Calculated properties

According to HSE12s, the (010) surface of Cd2Hg2ZnS5 (Cm) (6.1 Å film) has an electron affinity (EA) of 3.99 eV.
At the N12-SX level, a (010) film of HCdOF (about 11 Å thick (on the ordered crystal's own axes)) shows an electron affinity (EA) of 3.90 eV.
At the HISS level, a two-dimensional (2D) nanosheet of ZrSSe (#10) (2 ML) shows an electron affinity (EA) of 5.23 eV.
According to HSEsol, a (001)-cut slab of magnesium zirconium nitride MgZrN$_{2}$ (approximately 11 Å in thickness, {11-20}-oriented with respect to the parent hexagonal axes) has an electron affinity (EA) of 1.69 eV.
According to EV93, the (010) facet of gold gallium sulfide AuGaS$_{2}$ (#9) (12.6 Å thick layer) has an electron affinity (EA) of 3.44 eV.
According to PBEsol, the (100) facet of yttrium tantalum oxide YTaO$_{4}$ (#31) (7.1 Å thick layer) has an electron affinity (EA) of 2.60 eV.
According to r2SCAN+D3(BJ), CdGa$_{2}$GeO$_{6}$(001) surface (#15) (10.5 Å thick layer) has an electron affinity (EA) of 5.14 eV.
According to HSE06, the (11-20) surface of MgSnF6 (R-3) (8.0 Å film) has an electron affinity (EA) of 3.98 eV.
At the HSE06 level, the (001) facet of Sr-Pb compound Sr$_{2}$Pb (#62) (10.1 Å thick layer) shows an electron affinity (EA) of 2.45 eV.
At the LDA level, Na$_{5}$Cl$_{4}$Br(110) surface (#12) (15.1 Å thick layer) shows an electron affinity (EA) of 2.49 eV.
According to HISS+SOC, the (110) surface of Tl4InBr5 (I4/m) (22.0 Å film) has an electron affinity (EA) of 2.98 eV.
According to optB88-vdW, a two-dimensional (2D) nanosheet of ZrPt$_{2}$Se$_{5}$Te (#8) (3 ML) (remark: doubtful) has an electron affinity (EA) of 4.52 eV.
According to HSE12s, the (11$\bar{2}$0) facet of calcium hafnium nitride CaHfN$_{2}$ (#166) (11.4 Å thick layer) has an electron affinity (EA) of 1.89 eV.
According to r2SCAN+D3(BJ)-ATM, post-perovskite CaSnO$_{3}$(110) surface (12.0 Å thick layer) has an electron affinity (EA) of 3.65 eV.
At the r2SCAN+D4 level, Bi$_{2}$O$_{2}$Se(001) surface (#15) (11.5 Å thick layer) shows an electron affinity (EA) of 4.12 eV.
According to r2SCAN, the (001) facet of lithium barium tantalum nitride Li$_{3}$Ba$_{2}$TaN$_{4}$ (#15) (14.4 Å thick layer) has an electron affinity (EA) of 1.07 eV.
At the EV93 level, Y$_{2}$CS(11$\bar{2}$0) surface (#194) (9.2 Å thick layer) shows an electron affinity (EA) of 2.62 eV.
According to HISS, InAl$_{2}$PSb$_{2}$(11$\bar{2}$0) surface (#156) (10.7 Å thick layer) (remark: doubtful: this k-mesh is coarse for a metal) has an electron affinity (EA) of 4.07 eV.
According to HISS, a two-dimensional (2D) nanosheet of W$_{4}$MoS$_{6}$Te$_{4}$ (remark: doubtful) has an electron affinity (EA) of 3.38 eV.
According to HISS, the (010) facet of potassium gold cobalt oxide K$_{2}$AuCoO$_{4}$ (#38) (11.1 Å thick layer) has an electron affinity (EA) of 1.72 eV.
At the SCAN+rVV10 level, S incorporated on the Se sublattice in a sheet of MgPSe$_{3}$ (1 out of 24) shows an electron affinity (EA) of 3.72 eV.
At the HISS level, Cd$_{3}$ZnS$_{3}$Se(010) surface (#8) (10.2 Å thick layer) shows an electron affinity (EA) of 3.75 eV.
At the r2SCAN+D3(BJ)+SOC level, Ge$_{2}$Si$_{5}$C(010) surface (#8) (7.3 Å thick layer) shows an electron affinity (EA) of 4.44 eV.
At the SOGGA level, a two-dimensional (2D) nanosheet of calcium manganese iodide Ca$_{2}$MnI$_{6}$ (#162) (2 ML) shows an electron affinity (EA) of 3.95 eV.
According to rVV10, a sheet of NiO2 (R-3m) (2 layers) has an electron affinity (EA) of 7.16 eV.
At the PBEsol level, the (010) facet of scandium sulfide Sc$_{2}$S$_{3}$ (#70) (7.7 Å thick layer) shows an electron affinity (EA) of 4.45 eV.
According to HSE06, Ba$_{2}$SeTe(11$\bar{2}$0) surface (#166) (4.8 Å thick layer) has an electron affinity (EA) of 1.67 eV.
According to HISS, a two-dimensional (2D) nanosheet of AsSe$_{2}$ has an electron affinity (EA) of 3.91 eV.
At the HSEsol level, a neutral Se-on-Pb antisite defect in a sheet of lead tin selenide PbSnSe$_{2}$ (36 atoms/cell) (remark: doubtful) shows an electron affinity (EA) of 4.90 eV.
According to AM05, LaZnPO(101) surface (#129) (7.3 Å thick layer) has an electron affinity (EA) of 1.62 eV.
According to HSE06, a (110) film of Cs2TlMnCl6 (about 8 Å thick (on the ordered crystal's own axes), with F for the outermost Cl) has an electron affinity (EA) of 3.91 eV.
At the SCAN+rVV10 level, the (010) surface of Cu2ZnSiS3Se (Cm) (14.8 Å film) shows an electron affinity (EA) of 3.99 eV.